{"compound": "orthorhombic MnCoSi(100) slab", "space_group": "Pnma, No. 62", "system": "5.7 Å thick", "method": "DFT-LDA", "work function [eV]": 3.9}
{"compound": "stannite Cu2HgSnSe4", "space_group": "I-42m", "system": "neutral Se-on-Sn antisite, 32-atom cell, from the pure elements", "method": "PW91", "remark": "doubtful: it includes the strain energy of another functional's geometry", "formation energy [eV]": 2.0}
{"compound": "MgZn3S2Se2", "space_group": "P3m1", "method": "r2SCAN+D3(BJ)-ATM", "remark": "doubtful: it includes the strain energy of another functional's geometry", "formation energy [eV/atom]": -1.1}
{"compound": "Ti2NbN3(100) slab", "space_group": "C2/m, No. 12", "system": "12.9 Å thick", "method": "DFT (PBE)", "surface energy [J/m2]": 1.2}
{"compound": "WMoN2", "space_group": "P63/mmc", "system": "S substituting for N, 1 in 16", "method": "PET-MAD-S 1.6 (machine-learned potential)", "substitution energy [eV]": 1.9}
{"compound": "Ni3Ga2Sn2", "space_group": "C2/m, No. 12", "method": "PET-OMat-S (machine-learned potential)", "bulk modulus [GPa]": 90}
{"compound": "Fe2Ni(110) slab", "space_group": "Cmme, No. 67", "system": "5.8 Å thick", "method": "DFT (PBEsol)", "remark": "doubtful: the cell's symmetry or starting geometry may have kept it from a lower structure", "distance between the film's outermost nuclei [Å]": 4.565}
{"compound": "CaZnHf2O4F4", "space_group": "Cm, No. 8", "method": "mBJ", "calculated band gap [eV]": 6.0}